First-principles data

crystal; space group; system; theory; remark; result
ZrHf2C3; P-3m1; -; revPBE; -; density of states within about 0.2 eV of the Fermi level 0.141 states/eV per atom
MoTaS2Se2; P3m1, no. 156; -; PBE+D3(BJ); -; density of states within about 0.2 eV of the Fermi level 0.437 states/eV per atom
Al2CuTi3; P2/m, no. 10; +2% biaxial strain in the (001) plane; PBE; -; "density of states within about 0.2 eV of the Fermi level 1.008 states/eV per atom; spin polarisation near the Fermi level -3.15 %; largest spin moment on one atom 0.306 μB; energy relative to the unstrained cell 8.150 meV/atom; mean in-plane stress, positive in tension 4.139 GPa"
NbTa; Cmmm, no. 65; on the lattice of TaW; r2SCAN; -; "density of states within about 0.2 eV of the Fermi level 1.244 states/eV per atom; mean Fermi velocity 5.911 10⁵ m/s"
ScGe2BiSe5; P3m1, no. 156; -; LDA; doubtful: the average over energy may be far from the value at the Fermi level itself, and can even change the other way; density of states within about 0.2 eV of the Fermi level 0.225 states/eV per atom
AlWTi; Fmm2, no. 42; -; PW91; -; density of states within about 0.2 eV of the Fermi level 0.836 states/eV per atom
CoCuInSb; Pmn21; +2.4% biaxial strain in the (001) plane; optB88-vdW; -; density of states within about 0.2 eV of the Fermi level 0.691 states/eV per atom
barium monosilicide (BaSi); Cmcm, no. 63; +3% biaxial strain in the (001) plane, other dimensions held; PBE; -; "density of states within about 0.2 eV of the Fermi level 0.354 states/eV per atom; energy relative to the unstrained cell 14.10 meV/atom; mean in-plane stress, positive in tension 2.209 GPa"
AlB2-type YB2; P6/mmm; +2% biaxial strain in the (0001) plane, other dimensions held; PBE; -; "density of states within about 0.2 eV of the Fermi level 0.318 states/eV per atom; mean Fermi velocity 6.022 10⁵ m/s; energy relative to the unstrained cell 11.85 meV/atom; mean in-plane stress, positive in tension 7.749 GPa"
CuCo; P63/mmc, no. 194; -; PBE; -; "density of states within about 0.2 eV of the Fermi level 0.985 states/eV per atom; mean Fermi velocity 3.224 10⁵ m/s; spin polarisation near the Fermi level -65.12 %; largest spin moment on one atom 1.570 μB"
WVC; P3m1, no. 156; on the lattice of TaWC; PBEsol; -; "density of states within about 0.2 eV of the Fermi level 0.517 states/eV per atom; mean Fermi velocity 4.272 10⁵ m/s"
Ta2WMoC4; Amm2; -1.5% biaxial strain in the (010) plane; r2SCAN; -; "density of states within about 0.2 eV of the Fermi level 0.602 states/eV per atom; mean in-plane stress, positive in tension -11.87 GPa"